DFT results

formula	space group	case	functional	result
HgZn5S5Te	P3m1	-	Stillinger-Weber (force field)	G_VRH 13.41 GPa; isotropic Young's modulus in the Voigt–Reuss–Hill (VRH) scheme 38.24 GPa; C11 107.7 GPa; C12 61.38 GPa; C13 88.45 GPa; C33 101.4 GPa
GaLuO3	R32	-	DFT (PBE)	lowest ω_opt(Γ) (< 0 if imaginary) 114.1 1/cm
Ge2CO2	I-4m2	+0.5% biaxial strain in the (001) plane	r2SCAN+D3(BJ)	average volume per atom 11.8 Å³/atom
LaBi3O8	Cm	-	r2SCAN meta-GGA	shortest La–X distance (X in the first shell) 2.436 angstrom; largest La–ligand distance in the first coordination shell 2.657 angstrom